Computed values

crystal & system & method & remark & result \\
\hline
methylated amorphous SiO2 (a model of SiOCH), with 2.8 Si-CH3 and 1.4 OH per nm² & reaction O-H* + Hf(NO3)4 → O-Hf(NO3)3* + HNO3, 1.45 nm² cell & rev-vdW-DF2//r2SCAN+rVV10 & r2SCAN+rVV10 missed its lab check on barriers; one patch of a glass that a learned potential made; the saddle covers only an earlier part of the step; the slab may have a lower form & E$_a$ from the adsorbed state 0.40 eV; transition-state energy relative to the separated reactants -0.44 eV \\
chlorine-passivated silicon (001) 2×1 surface at −1.5% strain parallel to the surface & reaction H(g) + Cl* → HCl(g) (abstraction by a radical) at a surface Si atom, 2.29 nm² supercell & rev-vdW-DF2//r2SCAN+rVV10 & r2SCAN+rVV10 missed its lab check on barriers & activation barrier from the adsorbed state 0.13 eV; transition-state energy relative to the separated reactants 0.07 eV; reverse activation barrier measured from the adsorbed final state 0.81 eV; energetic span δE, max(E$_j$ − E$_i$) with state j after state i, desorption included 0.24 eV \\